First-principles data

At the PBE0-D3(BJ)/SMD//B3LYP-D4 level, the reaction in water with H2O2 and Ti(OH)3(NHTi(OH)3) as reactants and Ti(OH)3(OOH) and Ti(OH)3(NH2) as products (non-ionized species at 1 mol·L⁻¹ in pure water, solvent not modeled explicitly) (remark: checked against only a few measurements) shows a free energy of reaction ΔGr (T = 25 °C) of -71.7 kJ mol⁻¹.